DFT results

We ran PBE on Lu4AlNbO10 [Cc] (+1.5% biaxial strain in the (001) plane) (remark: doubtful) and found that its strain energy Es is 3.031 meV/atom.

When B3 silver monobromide (under biaxial strain of +1.5% in the (001) plane) is calculated with GW (G0W0@PBE), the computed lowest direct bandgap is 2.381 eV. Experimentally, unstrained AgBr (phase not stated) has a smallest direct gap of 4.44 eV (4.2 K, exciton peak plus binding energy, optical absorption).

When BaSrHfTiO6 [Pmmm] (+0.75% uniaxial strain along [001]) is calculated with PBEsol, the computed electronic band gap is 2.24 eV.

We ran LDA on GeSi2O6 [C2] (+1.2% uniaxial strain along [001]) (remark: doubtful) and found that its reciprocal of the direction-averaged inverse hole effective mass is 3.443 m0.

When Sr2HfSnO6 [I4/m] (-3% biaxial strain in the (001) plane, other dimensions held) is calculated with PBEsol, the mean distance to the closest neighbouring atom is 2.121 Å, the shortest Sr nearest-neighbour distance is 2.527 Å and the longest Sr–neighbour distance in the first coordination sphere is 2.765 Å.

When CuOSbSe [R3m, #160] (pressure: 2 GPa) is calculated with PBE+D4, the computed electronic band gap is 0.26 eV.

We ran PBE+D3(BJ) on HfSSe [P3m1, #156] (under biaxial strain of +2% in the (0001) plane) and found that its strain energy Es is 8.270 meV/atom and its average in-plane stress (tensile positive) is 2.876 GPa.

When ordered Zr0.75Ti0.25Se2 [Amm2, #38] is calculated with LDA, the reciprocal of the direction-averaged inverse hole effective mass is 0.251 m0.